First-principles data

an O vacancy with added H near the interface of SiO2 on the polar faces of 4H-SiC (3.1 Å into the amorphous SiO2 from interface 1, the Si face, (0001), of 4H-SiC against SiO2) was studied in HSE06 (remark: one site in one model; its rebonding leaves an atom further out short of a bond; not checked against measurements), where its binding energy (positive if bound) relative to interstitial H 4.1 Å into the amorphous SiO2 (Fermi level at the CBM of 4H-SiC) equals 0.59 eV.